crystal, case, theory, remark, Gibbs adsorption energy within the harmonic approximation at 200 °C and 10 Pa [eV], Gibbs adsorption energy within the harmonic approximation at 300 °C and 10 Pa [eV], Gibbs adsorption energy within the harmonic approximation at 400 °C and 10 Pa [eV]
Al(CH3CH(CH2)CH3)3 adsorbed on Al/Cu-terminated η2-CuAl(001) (axes b < c < a), -, optB88-vdW//rev-vdW-DF2, "the same calculation in rev-vdW-DF2 missed its lab check on binding energies; a pose with a barely broken bond is lower; some starts fell apart, so it may be short-lived", -0.24, 0.06, 0.36
SiH2Cl2* on Rh(100), -, r2SCAN+rVV10//rev-vdW-DF2, "the same calculation in rev-vdW-DF2 missed its lab check on binding energies; some starts fell apart, so it may be short-lived", 0.30, 0.54, 0.77
Al(CH3CH(CH2)CH3)2Cp adsorbed on the Al/Ru-terminated RuAl(110) surface, -, r2SCAN+rVV10//rev-vdW-DF2, "the same calculation in rev-vdW-DF2 missed its lab check on binding energies; an adsorbate's ring lies on the surface, and has nearly left its metal; the slab's lower magnetic state isn't used", -2.28, -1.92, -1.56
CHCF* on Ir(100), -, rev-vdW-DF2, this method missed its lab check on binding energies, -3.12, -2.85, -2.58
Al(CH3CH(CH2)CH3)2(Me-amd) adsorbed on Al/Cu-terminated θ-CuAl2(101), "Me-amd: N,N'-dimethylacetamidinate", optB88-vdW//rev-vdW-DF2, the same calculation in rev-vdW-DF2 missed its lab check on binding energies, -0.13, 0.19, 0.52
atomic F adsorbed on Al-terminated D023-ZrAl3(110), -, optB88-vdW//rev-vdW-DF2, the same calculation in rev-vdW-DF2 missed its lab check on binding energies, -4.75, -4.54, -4.33
Al(C2H5)2Cl/NiAl(110) with mixed Al/Ni termination, -, r2SCAN+rVV10//rev-vdW-DF2, the same calculation in rev-vdW-DF2 missed its lab check on binding energies, -0.15, 0.12, 0.38